First-principles data

[HSE06 with spin–orbit coupling] TeSe2 in C2: intrinsic conductivity per unit relaxation time (σ/τ) at T = 600 K = 0.00028 ×10¹⁸ per Ω m s, intrinsic conductivity per unit relaxation time (σ/τ) at T = 900 K = 0.017 ×10¹⁸ per Ω m s
[r2SCAN with spin–orbit coupling] I1 Sb1 Te1 in No. 12, positive charge carriers (holes) (remark: The undoped crystal's own electrons and holes change the coefficient by 10 μV/K or more up to 10¹⁹ per cm³ at 900 K, and the second set's often at heavier doping and lower temperature too. Those values hang on the gap, and on giving electrons and holes the same relaxation time. r2SCAN usually makes a gap too narrow. HSE06 gives these bands a gap of 1.04 eV): Seebeck coefficient at 300 K and a carrier concentration of 1e+18 cm⁻³ = 542 μV K⁻¹, Seebeck coefficient at 300 K and a carrier concentration of 1e+19 cm⁻³ = 346 μV K⁻¹, Seebeck coefficient at 300 K and a carrier concentration of 1e+20 cm⁻³ = 169 μV K⁻¹, Seebeck coefficient at 300 K and a carrier concentration of 1e+21 cm⁻³ = 62 μV K⁻¹
[r2SCAN+rVV10] Ag3NbSe4 (silver niobium selenide) in No. 215, T/K = 600: phonon thermal conductivity (κph) = 0.71 W m⁻¹ K⁻¹, lattice thermal conductivity κl in the absence of isotopic disorder = 0.71 W m⁻¹ K⁻¹, κph with boundary scattering for 100 nm grains = 0.56 W m⁻¹ K⁻¹, lattice thermal diffusivity = 0.50 mm²/s, CV = 1.42 MJ/(m³ K), anharmonic phonon line width in % of frequency (heat-capacity-weighted average) = 7.8
[PBEsol+U] La2MgIrO6 (lanthanum magnesium iridium oxide) in No. 14: vibrational frequency with the highest IR intensity = 387 cm⁻¹, intensity of the strongest IR band = 942 km/mol, sum of infrared (IR) band intensities = 8313 km/mol